DFT results

transition-state theory on r2SCAN+rVV10 predicts that the reaction benzaldehyde → C7H5O* + H* (by C-H scission) on clean ruthenium (0001) surface (1.01 nm² slab cell, gas phase at 10 Pa) (remark: this method missed its lab check on sticking probabilities) has an Arrhenius activation energy of the surface reaction starting from the adsorbed state at 250 °C of 0.34 eV, a log10 of the pre-exponential factor for the reaction from the adsorbed state in s⁻¹ at 250 °C of 13.1, a log10[k(250 °C)/s⁻¹] for the adsorbed precursor state reacting of 9.8, a log10 of the reverse rate constant in s⁻¹ at 250 °C of 7.9 and a decadic logarithm of the reaction probability per incident molecule at 250 °C of 0.0.
transition-state theory on optB88-vdW//r2SCAN+rVV10 gives the reaction OH* + CF3COOH → O2CCF3* + H2O on OH-terminated amorphous SiO2 (4.1 OH nm⁻²) (1.45 nm² slab cell, gas phase at 10 Pa) (remark: r2SCAN+rVV10 missed its lab check on sticking probabilities; one patch of a glass that a learned potential made; the slab has a lower form) an Arrhenius activation energy of the surface reaction starting from the adsorbed state at 250 °C of 1.12 eV, a log10[k(250 °C)/s⁻¹] for the adsorbed precursor state reacting of 0.8, a log10 of the reverse rate constant in s⁻¹ at 250 °C of 4.7 and a decadic logarithm of the reaction probability per incident molecule at 250 °C of -7.3.
transition-state theory on rev-vdW-DF2//r2SCAN+rVV10 predicts that the reaction [C4H10O3P]* + Ru(tmm)(CO)3 → [C4H10O3P]Ru(tmm)(CO)2* + CO (Ru(tmm)(CO)3 = tricarbonyl(trimethylenemethane)ruthenium) at a full inhibitor layer of butylphosphonic acid (bound by BuPO3H2 + OH* → PC4H10O3* + H2O; 5.6 per nm²) on Cu2O(100) slab with 5.6 bridge-bonded OH per nm² (native Cu oxide model) (1.43 nm² slab cell, gas phase at 10 Pa) (remark: not checked against measurements; from a constrained structure, not a true saddle; with estimated vibrations) has an Arrhenius activation energy of the surface reaction starting from the adsorbed state at 250 °C of 7.06 eV, a log10[k(250 °C)/s⁻¹] for the adsorbed precursor state reacting of -55.1 and a decadic logarithm of the reaction probability per incident molecule at 250 °C of -70.7.
transition-state theory on r2SCAN+rVV10 predicts that the reaction N-H* + HfCl4 → N-HfCl3* + HCl at a full inhibitor layer of acetic acid (bound by AcOH + NH2* → C2H3O2* + NH3; 4.3 per nm²) on non-crystalline Si3N4 with 4.3 surface NH2 and 4.3 surface NH per square nanometer (1.16 nm² slab cell, gas phase at 10 Pa) (remark: not checked against measurements; its edge-sharing tetrahedra may be unusually reactive; one patch of a glass that a learned potential made; the slab has a lower form; with estimated vibrations) has an Arrhenius activation energy of the surface reaction starting from the adsorbed state at 250 °C of 2.14 eV, a log10 of the pre-exponential factor for the reaction from the adsorbed state in s⁻¹ at 250 °C of 13.1, a log10[k(250 °C)/s⁻¹] for the adsorbed precursor state reacting of -7.5 and a decadic logarithm of the reaction probability per incident molecule at 250 °C of -8.1.
transition-state theory on r2SCAN+rVV10 gives the reaction GaMe3 → C3H8Ga* + H* (by C-H scission; GaMe3 = trimethylgallium) at a full inhibitor layer of butanethiol (bound by BuSH → C4H9S* + ½ H2; 5.9 per nm²), less one molecule per cell, on clean molybdenum (110) surface (1.54 nm² slab cell, gas phase at 10 Pa) (remark: not checked against measurements; from a constrained structure, not a true saddle; the top may be a constrained point on the way into the layer; with estimated vibrations) an Arrhenius activation energy of the surface reaction starting from the adsorbed state at 250 °C of 1.00 eV, a log10 of the pre-exponential factor for the reaction from the adsorbed state in s⁻¹ at 250 °C of 12.1, a log10[k(250 °C)/s⁻¹] for the adsorbed precursor state reacting of 2.4 and a decadic logarithm of the reaction probability per incident molecule at 250 °C of -11.2.
transition-state theory on optB88-vdW//r2SCAN+rVV10 predicts that the reaction HfCl4 → HfCl3* + Cl* at a full inhibitor layer of hexanethiol (bound by HexSH → C6H13S* + ½ H2; 6.1 per nm²), less one molecule per cell, on clean tungsten (110) surface (1.48 nm² slab cell, gas phase at 10 Pa) (remark: not checked against measurements; from a constrained structure, not a true saddle; the inhibitors move aside, over an unknown barrier; the reference layer relaxed to a lower form; the top may be a constrained point on the way into the layer; with estimated vibrations) has an Arrhenius activation energy of the surface reaction starting from the adsorbed state at 250 °C of 1.72 eV, a log10[k(250 °C)/s⁻¹] for the adsorbed precursor state reacting of -4.4, a log10 of the reverse rate constant in s⁻¹ at 250 °C of -2.2 and a decadic logarithm of the reaction probability per incident molecule at 250 °C of -15.8.
transition-state theory on optB88-vdW//r2SCAN+rVV10 gives the reaction Hf(NMe2)4 → C8H23HfN4* + H* (by C-H scission; Hf(NMe2)4 = tetrakis(dimethylamido)hafnium) at a full inhibitor layer of 3-hexyne (bound by hexyne → C6H9* + ½ H2; 3.0 per nm²) on clean platinum (111) surface (1.67 nm² slab cell, gas phase at 10 Pa) (remark: not checked against measurements; with estimated vibrations) an Arrhenius activation energy of the surface reaction starting from the adsorbed state at 250 °C of 1.35 eV, a log10[k(250 °C)/s⁻¹] for the adsorbed precursor state reacting of -3.7 and a decadic logarithm of the reaction probability per incident molecule at 250 °C of -14.7.
transition-state theory on rev-vdW-DF2//r2SCAN+rVV10 gives the reaction O-H* + Hf(NMe2)4 → O-Hf(NMe2)3* + HNMe2 (Hf(NMe2)4 = tetrakis(dimethylamido)hafnium) at a full inhibitor layer of methoxytrimethylsilane (bound by SiMe3(OMe) + H* → SiC3H9* + CH4O; 2.5 per nm²), less one molecule per cell, on OH-terminated amorphous HfO2 (6.7 OH nm⁻²) (1.19 nm² slab cell, gas phase at 10 Pa) (remark: not checked against measurements; from a constrained structure, not a true saddle; one patch of a glass that a learned potential made; with estimated vibrations) an Arrhenius activation energy of the surface reaction starting from the adsorbed state at 250 °C of 0.21 eV, a log10[k(250 °C)/s⁻¹] for the adsorbed precursor state reacting of 7.9, a log10 of the reverse rate constant in s⁻¹ at 250 °C of 11.3 and a decadic logarithm of the reaction probability per incident molecule at 250 °C of -4.3.
transition-state theory on ωB97M-V//r2SCAN+rVV10 gives the reaction Hacac → acac* + H* (by O-H scission; Hacac = acetylacetone (enol)) on amorphous WO3 with 4.1 OH/nm² (model of the native oxide on W) (1.46 nm² slab cell, gas phase at 10 Pa) (remark: r2SCAN+rVV10 missed its lab check on sticking probabilities; from a constrained structure, not a true saddle; one patch of a glass that a learned potential made; with estimated vibrations) an Arrhenius activation energy of the surface reaction starting from the adsorbed state at 250 °C of 0.89 eV, a log10[k(250 °C)/s⁻¹] for the adsorbed precursor state reacting of 4.4, a log10 of the reverse rate constant in s⁻¹ at 250 °C of 2.9 and a log10 of the forward turnover frequency in s⁻¹ at 250 °C, neglecting the reverse reaction of -0.7.
transition-state theory on ωB97M-V//r2SCAN+rVV10 gives the reaction Ru(tmm)(CO)3 → Ru(tmm)(CO)2* + CO (Ru(tmm)(CO)3 = tricarbonyl(trimethylenemethane)ruthenium) at a full inhibitor layer of aniline (bound by aniline + OH* → C6H6N* + H2O; 4.5 per nm²) on OH-terminated amorphous Al2O3 (7.2 OH nm⁻²) (1.11 nm² slab cell, gas phase at 10 Pa) (remark: not checked against measurements; a surface atom is drawn up, over an unknown barrier; from a constrained structure, not a true saddle; one patch of a glass that a learned potential made; the slab has a lower form; with estimated vibrations) an Arrhenius activation energy of the surface reaction starting from the adsorbed state at 250 °C of 6.41 eV, a log10[k(250 °C)/s⁻¹] for the adsorbed precursor state reacting of -48.4 and a decadic logarithm of the reaction probability per incident molecule at 250 °C of -61.9.
transition-state theory on ωB97M-V//r2SCAN+rVV10 gives the reaction C4H12NSi* + H2 → C4H13NSi + H* at a full inhibitor layer of bis(dimethylamino)dimethylsilane (bound by SiMe2(NMe2)2 + H* → SiC4H12N* + C2H7N; 2.3 per nm²) on hydroxylated monoclinic ZrO2(-111), with 4.5 bridging OH per nm² (1.33 nm² cell, gas at 10 Pa) (remark: r2SCAN+rVV10 missed its lab check on layers' densities and losses; a higher saddle may lie on the way) an Arrhenius activation energy of the surface reaction starting from the adsorbed state at 250 °C of 1.90 eV, a log10[k(250 °C)/s⁻¹] for the adsorbed precursor state reacting of -6.8 and a decadic logarithm of the reaction probability per incident molecule at 250 °C of -20.3.
transition-state theory on r2SCAN+rVV10 gives the reaction N-H* + MoO2Cl2 → N-MoO2Cl* + HCl on TiN(111), with a full layer of NH in the places of the next N (0.93 nm² cell, gas at 10 Pa) (remark: this method missed its lab check on sticking probabilities; crowded by its periodic images; the adsorbed molecule is an ion) an Arrhenius activation energy of the surface reaction starting from the adsorbed state at 250 °C of 1.17 eV, a log10 of the pre-exponential factor for the reaction from the adsorbed state in s⁻¹ at 250 °C of 11.4 and a log10[k(250 °C)/s⁻¹] for the adsorbed precursor state reacting of 0.1.
transition-state theory on r2SCAN+rVV10 predicts that the reaction Hf(MeCp)2Me(OMe) → Hf(MeCp)2(OMe)* + Me* (Hf(MeCp)2Me(OMe) = methoxo(methyl)bis(methylcyclopentadienyl)hafnium) at a full inhibitor layer of butanethiol (bound by BuSH → C4H9S* + ½ H2; 6.1 per nm²), less one molecule per cell, on clean copper (111) surface (1.48 nm² slab cell, gas phase at 10 Pa) (remark: not checked against measurements; a lower path may exist; a surface atom is drawn up, over an unknown barrier; an unconfirmed saddle; with estimated vibrations) has an Arrhenius activation energy of the surface reaction starting from the adsorbed state at 250 °C of 3.13 eV, a log10 of the pre-exponential factor for the reaction from the adsorbed state in s⁻¹ at 250 °C of 11.6, a log10[k(250 °C)/s⁻¹] for the adsorbed precursor state reacting of -18.6 and a log10 of the forward turnover frequency in s⁻¹ at 250 °C, neglecting the reverse reaction of -28.0.
transition-state theory on rev-vdW-DF2//r2SCAN+rVV10 gives the reaction O-H* + Ru(tmm)(CO)3 → O-Ru(CO)3(tmm·H)* (Ru(tmm)(CO)3 = tricarbonyl(trimethylenemethane)ruthenium) on OH-terminated amorphous InGaZnO4 (6.9 OH nm⁻²) (1.16 nm² slab cell, gas phase at 10 Pa) (remark: this method missed its lab check on sticking probabilities; a lower path may exist; one patch of a glass that a learned potential made; the saddle may be that of another motion; the slab has a lower form) an Arrhenius activation energy of the surface reaction starting from the adsorbed state at 250 °C of 1.08 eV, a log10[k(250 °C)/s⁻¹] for the adsorbed precursor state reacting of 2.1, a log10 of the reverse rate constant in s⁻¹ at 250 °C of 4.1 and a log10 of the forward turnover frequency in s⁻¹ at 250 °C, neglecting the reverse reaction of -5.1.
transition-state theory on r2SCAN+rVV10 gives the reaction Ru(EtCp)2 → C14H17Ru* + H* (by C-H scission; Ru(EtCp)2 = bis(ethylcyclopentadienyl)ruthenium) at a full inhibitor layer of (dimethylamino)trimethylsilane (bound by SiMe3(NMe2) + H* → SiC3H9* + C2H7N; 2.5 per nm²) on disordered RuO2 on Ru(0001) with an OH density of 3.8 nm⁻² (ruthenium native-oxide model) (1.57 nm² slab cell, gas phase at 10 Pa) (remark: not checked against measurements; from a constrained structure, not a true saddle; one patch of a glass that a learned potential made; with estimated vibrations) an Arrhenius activation energy of the surface reaction starting from the adsorbed state at 250 °C of 2.37 eV, a log10 of the pre-exponential factor for the reaction from the adsorbed state in s⁻¹ at 250 °C of 12.6, a log10[k(250 °C)/s⁻¹] for the adsorbed precursor state reacting of -10.2 and a log10 of the forward turnover frequency in s⁻¹ at 250 °C, neglecting the reverse reaction of -18.6.
transition-state theory on rev-vdW-DF2//r2SCAN+rVV10 gives the reaction NH2* + aniline → NHPh* + NH3 on a-Si2N2O with NH2, OH and NH surface densities of 1.7, 3.4 and 3.4 nm⁻² (1.18 nm² slab cell, gas phase at 10 Pa) (remark: this method missed its lab check on sticking probabilities; a lower path may exist; its edge-sharing tetrahedra may be unusually reactive; one patch of a glass that a learned potential made; the slab has a lower form) an Arrhenius activation energy of the surface reaction starting from the adsorbed state at 250 °C of 1.48 eV, a log10[k(250 °C)/s⁻¹] for the adsorbed precursor state reacting of -2.9, a log10 of the reverse rate constant in s⁻¹ at 250 °C of -1.7 and a decadic logarithm of the reaction probability per incident molecule at 250 °C of -13.9.
transition-state theory on r2SCAN+rVV10 gives the reaction Ru(dmbd)(CO)3 → Ru(dmbd)(CO)2* + CO (Ru(dmbd)(CO)3 = tricarbonyl(2,3-dimethylbutadiene)ruthenium) on wurtzite CoO(0001) with 5.7 bridging OH per nm² (a model of cobalt's native oxide) (1.40 nm² cell, gas at 10 Pa) (remark: this method missed its lab check on sticking probabilities; a lower path may exist) an Arrhenius activation energy of the surface reaction starting from the adsorbed state at 250 °C of 1.23 eV, a log10 of the pre-exponential factor for the reaction from the adsorbed state in s⁻¹ at 250 °C of 11.8, a log10[k(250 °C)/s⁻¹] for the adsorbed precursor state reacting of 0.0, a log10 of the reverse rate constant in s⁻¹ at 250 °C of 6.4 and a decadic logarithm of the reaction probability per incident molecule at 250 °C of -11.3.
transition-state theory on r2SCAN+rVV10 predicts that the reaction Mo(MeCp)(CO)2(NO) → O* + C8H7MoNO2* (Mo(MeCp)(CO)2(NO) = dicarbonyl(methylcyclopentadienyl)(nitrosyl)molybdenum) on clean C54-TiSi2(001) surface (1.57 nm² slab cell, gas phase at 10 Pa) (remark: this method missed its lab check on sticking probabilities; other bonds change too; the adsorbed molecule has a nearly broken bond; the slab has a lower form) has an Arrhenius activation energy of the surface reaction starting from the adsorbed state at 250 °C of 0.14 eV, a log10 of the pre-exponential factor for the reaction from the adsorbed state in s⁻¹ at 250 °C of 12.9 and a log10[k(250 °C)/s⁻¹] for the adsorbed precursor state reacting of 11.5.